Simulation summary

According to HSE06 on r2SCAN geometries, a Ga atom (bonded to 5 O at 1.92 to 2.04 Å) in amorphous Ga-Zn oxide (Ga:Zn = 5:1) (defect-free, quenched sample 4) (remark: such values missed their lab check; a learned potential made the glass) has a quadrupole coupling C_Q of ⁷¹Ga of 10.8 MHz. At the r²SCAN level, a Ga atom (with a share of the trapped electrons; neighbours O at 1.86, 1.89 and 1.92 Å; nearest metal In at 2.62 Å; 2.09 Å from the defect) at an O vacancy holding one H (charge -1; as H on metal; the missing O was bonded to 2 In, 1 Ga and 1 Zn; nearest metals Ga at 2.1 Å, In at 2.1 Å, Zn at 2.5 Å, In at 2.5 Å and In at 3.6 Å) in amorphous phase of In-Ga-Zn-O with 3:2:1 cation stoichiometry (remark: such values missed their lab check; a learned potential made the glass; metals trap two of the electrons, and in HSE06 such forms are almost never as stable as charge +1; includes a lasting rearrangement of the glass) shows a quadrupole coupling C_Q of ⁷¹Ga of 37.0 MHz and a field-gradient asymmetry η of 0.15. At the HSE06 on r2SCAN geometries level, a Ga atom (bonded to 4 O; 2.37 Å from the defect) at interstitial H (charge -1; as a hydroxyl; nearest metals Ga at 2.4 Å, In at 2.6 Å, Ga at 2.7 Å, Ga at 2.9 Å and Ga at 2.9 Å) in amorphous In-Ga-O with In:Ga = 1:5 (remark: such values missed their lab check; a learned potential made the glass; metals trap two of the electrons, and in HSE06 such forms are almost never as stable as charge +1) shows a quadrupole coupling C_Q of ⁷¹Ga of 14.4 MHz. At the LAK on r2SCAN geometries level, a Ga atom (bonded to 4 O; 3.94 Å from the defect) at an O vacancy holding two H (charge +2; as one H on metal and a hydroxyl; the missing O was bonded to 2 Ga and 1 Zn; nearest metals Ga at 1.7 Å, Zn at 2.0 Å, Ga at 2.9 Å, Zn at 3.0 Å and Ga at 3.3 Å) in amorphous Ga-Zn oxide (Ga:Zn = 1:5) (remark: such values missed their lab check; a learned potential made the glass) shows a quadrupole coupling C_Q of ⁷¹Ga of -11.9 MHz. At the r²SCAN level, a Ga atom (bonded to 5 O at 1.86 to 2.08 Å) in amorphous Ga-Zn-O with Ga:Zn = 1:1 (defect-free, melt-quenched sample 4) (remark: such values missed their lab check; a learned potential made the glass) shows a quadrupole coupling C_Q of ⁷¹Ga of 6.8 MHz and a field-gradient asymmetry η of 0.36. At the HSE06 on r2SCAN geometries level, a Ga atom (bonded to 4 O at 1.82 to 1.93 Å) in amorphous In-Ga-Zn oxide (In:Ga:Zn = 2:3:1) (defect-free, quenched sample 3) (remark: such values missed their lab check; a learned potential made the glass) shows a quadrupole coupling C_Q of ⁷¹Ga of 21.3 MHz. According to HSE06 on r2SCAN geometries, a Ga atom (neighbours O at 1.82, 1.83, 1.85 and 1.88 Å; nearest metal Zn at 2.76 Å; 3.68 Å from the defect) at interstitial H (charge +1; as a hydroxyl; nearest metals Ga at 2.4 Å, Ga at 2.4 Å, Zn at 2.4 Å, Ga at 2.8 Å and Zn at 3.1 Å) in amorphous phase of In-Ga-Zn-O with 1:4:1 cation stoichiometry (remark: such values missed their lab check; a learned potential made the glass) has a quadrupole coupling C_Q of ⁷¹Ga of 13.7 MHz and a field-gradient asymmetry η of 0.82. According to r²SCAN, a Ga atom (bonded to 4 O; 3.98 Å from the defect) at interstitial H (charge -1; as a hydroxyl; nearest metals Ga at 2.4 Å, Zn at 2.5 Å, Zn at 2.7 Å, Ga at 3.2 Å and Ga at 3.2 Å) in amorphous Ga-Zn oxide (Ga:Zn = 2:1) (remark: such values missed their lab check; a learned potential made the glass; metals trap two of the electrons) has a quadrupole coupling C_Q of ⁷¹Ga of -8.0 MHz and a field-gradient asymmetry η of 0.70. According to HSE06 on r2SCAN geometries, a Ga atom (with a share of the trapped electrons; neighbours O at 1.88, 1.89 and 1.93 Å; nearest metal Ga at 2.56 Å; 1.48 Å from the defect) at an O vacancy with one H 2.8 Å away (charge -1; as H on metal; the missing O was bonded to 2 Ga and 2 Zn; the metals nearest to the vacant site are Ga at 1.5 Å, Ga at 1.6 Å, Zn at 2.5 Å, Zn at 2.8 Å and Ga at 3.6 Å) in InGaZnO₄ (amorphous, low density, 5.24 g/cm³) (remark: such values missed their lab check; a learned potential made the glass; metals trap two of the electrons, and in HSE06 such forms are almost never as stable as charge +1) has a quadrupole coupling C_Q of ⁷¹Ga of 22.2 MHz and a field-gradient asymmetry η of 0.81. According to HSE06 on r2SCAN geometries, a Ga atom (bonded to 5 O at 1.90 to 2.10 Å) in amorphous In-Ga-O with In:Ga = 3:1 (defect-free, melt-quenched sample 8) (remark: such values missed their lab check; a learned potential made the glass) has a quadrupole coupling C_Q of ⁷¹Ga of 18.1 MHz. According to LAK on r2SCAN geometries, a Ga atom (neighbours O at 1.83, 1.87 and 1.95 Å; H at 1.53 Å; nearest metal Zn at 2.78 Å; 1.53 Å from the defect) at an O vacancy with one H 3.1 Å away (charge -1; as H on metal; the missing O was bonded to 1 Ga and 2 Zn; the metals nearest to the vacant site are Zn at 1.6 Å, Ga at 1.6 Å, Zn at 2.2 Å, Zn at 2.6 Å and In at 3.3 Å) in amorphous phase of In-Ga-Zn-O with 2:1:1 cation stoichiometry (remark: such values missed their lab check; a learned potential made the glass; the structure isn't a minimum in HSE06; it may ionize in a larger cell; metals trap two of the electrons, and in HSE06 such forms are almost never as stable as charge +1; the sign means little, as η is near 1) has a quadrupole coupling C_Q of ⁷¹Ga of 27.9 MHz and a field-gradient asymmetry η of 0.97. At the HSE06 on r2SCAN geometries level, a Ga atom (bonded to 4 O; to 5 O without the defect; 3.52 Å from the defect) at interstitial H (charge -1; as a hydroxyl; nearest metals In at 2.7 Å, In at 2.9 Å, Ga at 3.1 Å, Ga at 3.2 Å and In at 3.2 Å) in amorphous phase of In-Ga-Zn-O with 1:2:1 cation stoichiometry (remark: such values missed their lab check; a learned potential made the glass; metals trap two of the electrons, and in HSE06 such forms are almost never as stable as charge +1; includes a lasting rearrangement of the glass) shows a quadrupole coupling C_Q of ⁷¹Ga of 11.2 MHz. At the HSE06 on r2SCAN geometries level, a Ga atom (bonded to 5 O; 3.02 Å from the defect) at an O vacancy (charge 0; the missing O was bonded to 3 Ga; nearest metals Ga at 1.5 Å, Ga at 1.5 Å, Ga at 2.4 Å, Ga at 3.0 Å and Ga at 3.0 Å) in amorphous In-Ga oxide (In:Ga = 1:2) (remark: such values missed their lab check; a learned potential made the glass) shows a quadrupole coupling C_Q of ⁷¹Ga of -7.3 MHz. According to LAK on r2SCAN geometries, a Ga atom (bonded to 4 O; to 5 O without the defect; 2.37 Å from the defect) at an O vacancy holding one H (charge +1; as H on metal; the missing O was bonded to 2 Ga and 1 Zn; nearest metals Ga at 2.1 Å, Zn at 2.3 Å, Ga at 2.4 Å, Ga at 3.0 Å and Zn at 3.2 Å) in amorphous Ga-Zn-O with Ga:Zn = 1:2 (remark: such values missed their lab check; a learned potential made the glass; includes a lasting rearrangement of the glass) has a quadrupole coupling C_Q of ⁷¹Ga of 31.7 MHz. According to LAK on r2SCAN geometries, a Ga atom (bonded to 5 O; 3.77 Å from the defect) at an O vacancy (charge +2; the missing O was bonded to 4 In; nearest metals In at 2.3 Å, In at 2.3 Å, In at 2.5 Å, In at 2.7 Å and Ga at 3.8 Å) in amorphous In-Ga oxide (In:Ga = 2:1) (remark: such values missed their lab check; a learned potential made the glass) has a quadrupole coupling C_Q of ⁷¹Ga of 16.6 MHz. At the HSE06 on r2SCAN geometries level, a Ga atom (bonded to 4 O; 3.13 Å from the defect) at interstitial H (charge -1; as H on metal; nearest metals Ga at 1.8 Å, Zn at 1.8 Å, Zn at 2.8 Å, In at 2.9 Å and Ga at 3.1 Å) in amorphous In-Ga-Zn oxide (In:Ga:Zn = 1:3:2) (remark: such values missed their lab check; a learned potential made the glass; usually not the lowest form at this charge) shows a quadrupole coupling C_Q of ⁷¹Ga of -18.2 MHz. According to LAK on r2SCAN geometries, a Ga atom (bonded to 4 O; 3.71 Å from the defect) at an O vacancy holding one H (charge +1; as H on metal; the missing O was bonded to 4 In; nearest metals In at 2.0 Å, In at 2.0 Å, In at 2.3 Å, In at 3.6 Å and In at 3.6 Å) in amorphous phase of In-Ga-Zn-O with 5:1:3 cation stoichiometry (remark: such values missed their lab check; a learned potential made the glass) has a quadrupole coupling C_Q of ⁷¹Ga of -16.0 MHz. According to HSE06 on r2SCAN geometries, a Ga atom (neighbours O at 1.81, 1.82 and 1.83 Å; H at 1.74 Å; nearest metal Ga at 2.90 Å; 1.74 Å from the defect) at an O vacancy holding one H (charge +1; as H on metal; the missing O was bonded to 1 In and 2 Ga; nearest metals Ga at 1.9 Å, Ga at 1.9 Å, In at 2.4 Å, In at 3.4 Å and Ga at 3.5 Å) in amorphous In-Ga-O with In:Ga = 1:1 (remark: such values missed their lab check; a learned potential made the glass) has a quadrupole coupling C_Q of ⁷¹Ga of 22.5 MHz and a field-gradient asymmetry η of 0.61. At the HSE06 on r2SCAN geometries level, a Ga atom (bonded to 5 O; 2.77 Å from the defect) at an O vacancy (charge +2; the missing O was bonded to 3 Ga; nearest metals Ga at 1.8 Å, Ga at 2.1 Å, Ga at 2.4 Å, Ga at 2.8 Å and Ga at 3.3 Å) in Ga₂O₃ with an amorphous structure (remark: such values missed their lab check; a learned potential made the glass; the structure isn't a minimum in HSE06; includes a lasting rearrangement of the glass) shows a quadrupole coupling C_Q of ⁷¹Ga of 19.2 MHz. According to LAK on r2SCAN geometries, a Ga atom (neighbours O at 1.82, 1.91 and 1.95 Å; H at 1.57 Å; nearest metal Zn at 2.97 Å; 1.57 Å from the defect) at an O vacancy with one H 2.7 Å away (charge -1; as H on metal; the missing O was bonded to 1 In, 1 Ga and 1 Zn; the metals nearest to the vacant site are Zn at 1.8 Å, In at 1.8 Å, In at 2.8 Å, In at 2.9 Å and Ga at 3.1 Å) in amorphous phase of In-Ga-Zn-O with 4:2:3 cation stoichiometry (remark: such values missed their lab check; a learned potential made the glass; metals trap two of the electrons, and in HSE06 such forms are almost never as stable as charge +1) has a quadrupole coupling C_Q of ⁷¹Ga of -24.6 MHz and a field-gradient asymmetry η of 0.81. At the r²SCAN level, a Ga atom (bonded to 4 O; to 5 O without the defect; 3.98 Å from the defect) at interstitial H (charge -1; as H on metal; nearest metals Ga at 1.8 Å, In at 1.9 Å, Zn at 3.0 Å, In at 3.4 Å and In at 3.4 Å) in amorphous phase of In-Ga-Zn-O with 3:1:1 cation stoichiometry (remark: such values missed their lab check; a learned potential made the glass; usually not the lowest form at this charge) shows a quadrupole coupling C_Q of ⁷¹Ga of -13.5 MHz and a field-gradient asymmetry η of 0.25.